SiO2/Si0.5Ge0.5(001) interface with the Si0.5Ge0.5 strained to Si, Si dangling bond (backed by two Si and one Ge, a centre of the Pb family) near the interface, 0.9 Å into the Si0.5Ge0.5 from interface 1, total charge 0, reaction: Si• + HCl → Si-Cl + H; HSE06 + transition-state theory with a kT/h prefactor (remark: one path at one site in one model; a route with other bond changes is lower; the released atom ends up bonded, not free; the products have a lower arrangement; not checked against measurements); log10 of the zero-point-corrected reverse rate per second (at 125 °C): 2.3; log10 of the zero-point-corrected reverse rate per second (at 400 °C): 6.8
O₂Si-back-bonded Si dangling bond near the SiO2/Si(110) interface, 1.4 Å into the amorphous SiO2 from interface 1, total charge 0, reaction: Si• + NH3 → Si-NH2 + H; r2SCAN + transition-state theory with a kT/h prefactor (remark: one path at one site in one model; the bonds that change differ from those named; the released atom ends up bonded, not free; only one step of a longer route, starting from an intermediate; not checked against measurements); log10 of the zero-point-corrected reverse rate per second (at 125 °C): 6.5; log10 of the zero-point-corrected reverse rate per second (at 400 °C): 9.3